First-principles data

Q: What does PBEsol + Boltzmann transport give for D022 Al3Ti(112) roughened by a half-monolayer strip of its own atoms between two straight steps (steps about 10.8 Å apart, 110 Å² surface cell) (remark: the same calculation in r2SCAN missed its lab check on pure metals)?
A: The non-specularity 1 − p of electron scattering (0 if specular) is 0.668, the dρ/d(1/t) per surface in the thick-film limit, averaged over transport directions is 16.85 μΩ cm nm, the per-surface coefficient of the 1/thickness term in thick-film resistivity along [11-1], parallel to the step edges is 17.11 μΩ cm nm and the excess resistivity–thickness product per surface in the thick-film limit, with current along [1-10] normal to the step edges is 16.46 μΩ cm nm.

Q: What does DD-r²SCAN give for Au on In's site in zinc-blende InP (F-43m) (net spin 1 μB at charge -1 and 0 μB at charge -2) (remark: such values missed their lab check)?
A: The full width at half maximum of the emission band at 0 K for electron capture at charge -1 is 0.12 eV and the PL FWHM (0 K, hole capture, initial charge -2) is 0.11 eV.